First-principles data

crystal & symmetry & functional & formation enthalpy [eV atom⁻¹] \\
\hline
La6Bi3Sb2Se & C2/m & r²SCAN+rVV10 & -1.54 \\
RbRh5S8 & C2/m, no. 12 & DFT-r2SCAN & -0.70 \\
Y6MgRu5 & Immm, no. 71 & DFT-r2SCAN & -0.28 \\
Pd7Cu4Au & P-3m1, no. 164 & DFT-r2SCAN & -0.04 \\
RbTaBr6 & F-43m, no. 216 & r²SCAN+rVV10 & -1.31 \\
K2Pd3US6 & Fmmm, no. 69 & DFT-r2SCAN & -1.13 \\
FrSnS3 & P-1, no. 2 & r²SCAN+rVV10 & -0.85 \\
antiperovskite Ho3InN & - & DFT-r2SCAN & -1.21 \\
Ca3Zn8Al & R3m, no. 160 & DFT-r2SCAN & -0.20 \\
CaLaSi2 & Cmcm, no. 63 & DFT-r2SCAN & -0.69 \\
Tl3Sc3US8 & R-3m, no. 166 & r²SCAN+rVV10 & -1.62 \\
YCrF5 & P21/c & r²SCAN+U & -3.64 \\
Fr2SnPoS2 & C2/m & r²SCAN+rVV10 & -0.97 \\
Y3Co3Cu & Cmcm & DFT-r2SCAN & -0.12 \\
KTc2Cl11 & P-1, no. 2 & r²SCAN+rVV10 & -1.11 \\
Na2LiZnBr5 & Cmc21, no. 36 & r²SCAN+rVV10 & -1.49 \\
Eu2H2IBr & P4mm, no. 99 & r²SCAN+rVV10 & -1.46 \\
Ca5Bi & Cmmm, no. 65 & DFT-r2SCAN & -0.35 \\
C23H38N2O & C2, no. 5 & r²SCAN+rVV10 & -0.16 \\
ZrPdAg & I4mm, no. 107 & DFT-r2SCAN & -0.47 \\
V3(PO4)4 & P21/c & r²SCAN+U & -2.45 \\
YSc2Pd2 & P4/mbm & DFT-r2SCAN & -0.67 \\
Fe6BP & C2, no. 5 & DFT-r2SCAN & -0.20 \\
Mg6Zn5In & P2/m, no. 10 & DFT-r2SCAN & -0.06 \\
Y4Ni2Ag5 & P2/m, no. 10 & DFT-r2SCAN & -0.29 \\
Mg2MnVN4 & Pmn21 & DFT-r2SCAN & -0.94 \\
BaAl4O7 & Pnma, no. 62 & DFT-r2SCAN & -3.29 \\
Rb2KHg2Cl7 & I4/mmm, no. 139 & r²SCAN+rVV10 & -1.56 \\
La3Co2Ga2N3 & I4/mmm, no. 139 & DFT-r2SCAN & -0.94 \\
Ca3Ni6Sb4As2 & Immm & DFT-r2SCAN & -0.59 \\
Nb-1212 (Sr2GdCu2NbO8) & I4/mcm, no. 140 & DFT-r2SCAN & -2.60 \\
Cs4V2Se7 & C2/m, no. 12 & r²SCAN+rVV10 & -1.16 \\